Simulation summary

* tetragonal Ag2Cu2Al3 (I4mm), +1% equibiaxial strain in (001): r2SCAN meta-GGA average volume per atom 14.6 Å³ per atom
* cubic dititanium carbide, +0.8% equibiaxial strain in (110): DFT (PBEsol) density 4.530 g/cc, average nearest-neighbour interatomic distance 2.092 angstrom, shortest C–neighbor distance in the first coordination shell 2.089 angstrom, first-shell C bond distance (max.) 2.098 angstrom, out-of-plane strain ε_⊥ for the (110) orientation -0.435 %